Simulation summary

hydroxylated m-HfO2(-111) with terminal and bridging OH coverages of 2.3 and 2.3 nm⁻², Hf atom (bonded to 4 O, and to 2 O of the surface) of intact adsorbed Hf(OtBu)4, adsorbate coverage of 0.57 per nm² by r2SCAN on r2SCAN+rVV10 geometries => Bader atomic charge q(Hf) in the electronic ground state 2.64 e, q_Bader(Hf) with the core hole (hole charge included) 2.77 e, number of electrons gained by the adsorbate on core-hole formation from Bader analysis, which overestimates the charge transfer 0.26